compound	symmetry	functional	E<sub>form</sub> [eV per atom]
Ti<sub>6</sub>In<sub>2</sub>Se	#225	r²SCAN+SOC	-0.41